Computed values

When tetragonal Ba$_{8}$O(O$_{2}$)$_{7}$ (#129) is calculated with r2SCAN, the magnetic moment per atom is 0.00 Bohr magnetons per atom. When monoclinic Be$_{2}$Ge$_{2}$As$_{3}$P (#5) is calculated with DD-r2SCANH with spin-orbit coupling, the smallest vertical gap relative to the band gap E$_{g}$, both from DD-r2SCANH is 0.44 eV.